{"compound": "AgAu2CoIn2", "space_group": "P-4m2, tetragonal", "method": "LDA", "remark": "not the ground state", "net magnetization [μ_B/atom]": 0.24}
{"compound": "ordered CuSn0.5Si0.5S2", "space_group": "I-42m, tetragonal", "method": "r2SCAN", "formation energy per atom [eV/atom]": -0.48}
{"compound": "ordered RbGaSi0.5Ge0.5", "space_group": "P-6m2, hexagonal", "system": "+3% biaxial strain in the (0001) plane, other dimensions held", "method": "HSE06", "calculated band gap [eV]": 0.41}
{"compound": "CuInGa4Se8", "space_group": "P-42m", "method": "PBEsol", "frequency of the lowest Γ-point optical mode (negative values denote imaginary frequencies) [1/cm]": 49.58, "mean κ_lat (T = 300 K) [W m⁻¹ K⁻¹]": 5.369, "lattice thermal conductivity perpendicular to the c axis at room temperature [W m⁻¹ K⁻¹]": 5.910, "lattice thermal conductivity κL along c at room temperature [W m⁻¹ K⁻¹]": 4.286, "isotropic average of the lattice thermal conductivity tensor at room temperature in the absence of isotopic disorder [W m⁻¹ K⁻¹]": 5.466}
{"compound": "C2GeHf4P", "space_group": "P-6m2, hexagonal", "method": "LAK", "average volume per atom [Å³ per atom]": 15.8}
{"compound": "Ag3Zr2", "space_group": "P4/nmm, tetragonal", "system": "-1% biaxial strain in the (100) plane", "method": "PET-MAD-S 1.6 (machine-learned potential)", "ΔE vs. the undeformed cell [meV per atom]": 0.290, "mean in-plane stress σ∥ (positive = tensile) [GPa]": -0.308}
{"compound": "Br2ClSrTl", "space_group": "P21/m, monoclinic", "method": "r2SCAN", "average distance between Tl and its 4 nearest neighbours [Å]": 3.229}
{"compound": "HfVW", "space_group": "P4/nmm", "method": "MACE-MPA-0 (machine-learned potential)", "formation energy per atom [eV/atom]": 0.03}